Calculated properties

Formula, Symmetry, Case, Functional, Result
tetragonal Ag2InAlTe4, I-4, "Au(Ag) (site 1 of 2), 1 of 10 replaced", HISS, calculated widest band gap in the vicinity of the Fermi level 1.831 eV; calculated energy of the lowest unoccupied state relative to the highest occupied state 1.831 eV
tetragonal YAgIn5, P4/mmm, -, DFT-HSE06, formation energy per atom -0.28 eV atom⁻¹
tetragonal ScPdAuAg (100) surface, I-4m2, slab thickness = 6.0 Å, r²SCAN+D3(BJ), calculated VBM–CBM gap 0.00 eV
tetragonal V4Cr5 (110) surface, I4/mmm, slab thickness = 6.1 Å, r²SCAN+rVV10, electronic DOS in a window of about ±0.2 eV centered on the Fermi energy 1.167 states/eV per atom